Simulation summary

With r2SCAN on r2SCAN+rVV10 geometries, we obtain for a C atom (in CHO2; bonded to H and 2 O) of reacted HCOOH (split into CHO2 (on Hf) and H (on O)) on hydroxylated (001) face of monoclinic-phase HfO₂ bearing 7.6 bridging OH groups per square nanometer (θ = 0.95 nm⁻²) (remark: other products may be lower) a ground-state q_Bader(C) of 1.68 e.
With r2SCAN on r2SCAN+rVV10 geometries, we obtain for a C atom (in C2H5; bonded to 3 H and C) of reacted ZnEt2 (split into C2H5Zn (on Cu and O) and C2H5O (with O from the slab, with no bond to the surface)) on bare Cu2O(111) (coverage 0.81 per nm²) (remark: another termination may be more stable; the surface is metastable, as it has a lower form; includes a rearrangement of the slab; other products may be lower) a ground-state q_Bader(C) of 0.01 e, a Bader charge on core-ionised C, counting the hole's positive charge of -1.10 e and an adsorbate Bader electron gain in the core-hole state (overstates charge transfer) of 0.21.
Calculations on a C atom (in CH3N; bonded to 3 H and N) of the adsorbed product of the step NMe2* → NMe* + CH3* (earlier: NMe2 is adsorbed alone) on clean Cu(111) (θ = 1.14 nm⁻²) with r2SCAN on r2SCAN+rVV10 geometries (remark: the product may have lower forms) yield a ground-state q_Bader(C) of 0.42 e, a Bader charge on core-ionised C, counting the hole's positive charge of -0.73 e and an adsorbate Bader electron gain in the core-hole state (overstates charge transfer) of 0.61.
Calculations on a C atom (bonded to O and 2 C, and to Ge of the surface) of intact adsorbed hexafluoroacetylacetone (enol) on bare Ge(100) p(2×2) surface with tilted dimers (θ = 0.78 nm⁻²) with r2SCAN on r2SCAN+rVV10 geometries yield a ground-state q_Bader(C) of 0.33 e, a Bader charge on core-ionised C, counting the hole's positive charge of -0.57 e and an adsorbate Bader electron gain in the core-hole state (overstates charge transfer) of 0.49.